{"formula": "an O vacancy holding two H in amorphous In2O3", "case": "mean over sites, Fermi level at the conduction band minimum, against ½O2 and ½H2", "xc": "r²SCAN", "remark": "a learned potential made the glass; not checked against measurements", "formation energy (charge +2) [eV]": 1.44, "formation energy (charge 0) [eV]": 4.10}
{"formula": "single N2 molecule in an interstitial position in low-density (5.53 g/cm³) amorphous InGaZnO4", "case": "mean over sites beside voids, Fermi level at the conduction band minimum, against N2 gas", "xc": "r²SCAN", "remark": "a learned potential made the glass; not checked against measurements; without dispersion", "formation energy (charge 0) [eV]": 0.28}